{"formula": "dangling O bond (O bonded to only one Si) near the amorphous SiO2/single-layer MoS2 interface", "case": "in the amorphous SiO2, 3.4 Å away from interface 2", "xc": "r2SCAN+rVV10", "remark": "one site in one model; the same calculation in HSE06 missed its lab check", "defect level (0/-1) above the valence band edge of monolayer MoS2 [eV]": 0.58}